LaLuGeI2, 2D sheet; HSE06; computed lowest direct band-gap energy E_dir: 0.992 eV
Bi2SeTe2, 2D sheet, parallel-stacked bilayer, Te on top of Se; LDA; computed lowest direct band-gap energy E_dir: 0.527 eV
PtO2, 2D sheet; PBE+D3(BJ); computed lowest direct band-gap energy E_dir: 2.138 eV
WSe2, 2D sheet, bilayer, 180° twist, Se above a hollow site; HSE06@PBE; computed lowest direct band-gap energy E_dir: 2.299 eV